{"compound": "the gas-phase dissociative ionization e⁻ + SiH2(NMe3) → SiH2⁺ + NMe3 + 2 e⁻", "method": "B2GP-PLYP-D3(BJ)//ωB97X-D3(BJ)", "remark": "not checked against measurements", "thermochemical threshold energy at 0 K [eV]": 10.31}